First-principles data

Within hybrid DFT (HSE06), an O vacancy holding one H (charge 0; as H on metal; the missing O was bonded to 2 In, 1 Ga and 1 Zn; nearest metals Zn at 1.9 Å, Ga at 1.9 Å, In at 2.0 Å, In at 2.4 Å and Zn at 3.2 Å) in amorphous InGaZnO4 cooled from the melt at 3 K/ps (remark: not checked against measurements; a learned potential made the glass; it may ionize in a larger cell) is found to have an energy above the average of the two neighbouring charge states (positive values indicate a form that is never stable) of 0.65 eV.
Within r²SCAN+rVV10, AlCl3/InAs(110), clean surface (molecular adsorption, coverage 0.64 nm⁻²) (remark: this method missed its lab check) is found to have a ΔE_ads relative to ½ Al2Cl6(g) of -1.41 eV.